First-principles data

NbIrSn (F-43m) by LDA (remark: doubtful) => directional harmonic mean hole mass ⟨1/mh*⟩⁻¹ 0.366 m_0
CaAg2SiSeS3 (P1) by PBEsol (remark: doubtful: the gap is so narrow that the bands may be inverted) => directional harmonic mean hole mass ⟨1/mh*⟩⁻¹ 0.335 m_0
Ga6Se5S (Cm) by HSE06+D3(BJ) => directional harmonic mean hole mass ⟨1/mh*⟩⁻¹ 0.302 m_0, G_VRH 23.45 GPa, Hill-averaged Young's modulus 58.25 GPa, max. Γ phonon freq. (computed cell) 332.4 cm^-1, E_mix (ref. GaS and GaSe, both R-3m) 2.535 meV/atom, Poisson's ratio (Hill) 0.242
monoclinic IO2SbZn (P21/m) by LDA (remark: doubtful) => directional harmonic mean hole mass ⟨1/mh*⟩⁻¹ 0.873 m_0
monoclinic Cl4CsInRb2 (P2/m) by SCAN+rVV10 (remark: doubtful) => directional harmonic mean hole mass ⟨1/mh*⟩⁻¹ 2.223 m_0
monoclinic O2Pt3Se3Te (Cm) by PBEsol (remark: doubtful: the gap is so narrow that the bands may be inverted) => directional harmonic mean hole mass ⟨1/mh*⟩⁻¹ 0.684 m_0
rhombohedral La2O6PdZn (R-3) by TASK => directional harmonic mean hole mass ⟨1/mh*⟩⁻¹ 2.357 m_0
NaMgVO4 (Cmcm) by LDA+U => directional harmonic mean hole mass ⟨1/mh*⟩⁻¹ 2.574 m_0
LuAgOSe (P4/nmm) by PBEsol (remark: doubtful) => directional harmonic mean hole mass ⟨1/mh*⟩⁻¹ 0.333 m_0
trigonal Cl6KRbSn (P3m1) by r²SCAN (remark: doubtful) => directional harmonic mean hole mass ⟨1/mh*⟩⁻¹ 1.707 m_0
orthorhombic Au2Cs4PSb (Amm2) by PBEsol => directional harmonic mean hole mass ⟨1/mh*⟩⁻¹ 0.846 m_0, G_VRH 5.33 GPa, Hill-averaged Young's modulus 14.45 GPa, max. Γ phonon freq. (computed cell) 307.0 cm^-1, E_mix (ref. Cs2AuSb and Cs2AuP, both Cmcm) 0.209 meV/atom, Poisson's ratio (Hill) 0.357
rhombohedral BaO6SrZr2 (R3) by r²SCAN (remark: doubtful) => directional harmonic mean hole mass ⟨1/mh*⟩⁻¹ 3.131 m_0